Computed values

Pt₃Pd₅ in No. 166
functional: DFT-HSE06
density of states within about 0.4 eV of the Fermi level: 1.212 states/eV per atom

1T-NbSe2 in P-3m1
functional: DFT-r2SCAN
density of states within about 0.4 eV of the Fermi level: 0.526 states/eV per atom

Lu₂AlGaC₂ in No. 6
functional: DFT-r2SCAN
density of states within about 0.4 eV of the Fermi level: 0.108 states/eV per atom
shear modulus (Hill average): 91.16 GPa
Young's modulus (Hill average): 216.3 GPa
energy of mixing from LuAlC and LuGaC in the Cmcm structure: -5.208 meV/atom
Poisson's ratio (Hill average): 0.186
longitudinal speed of sound in a polycrystal: 5.239 km/s

Pt₂In₃ in No. 164, Ag_Pt center, x_Ag = 8.33%
functional: DFT-HSE06
density of states within about 0.4 eV of the Fermi level: 0.214 states/eV per atom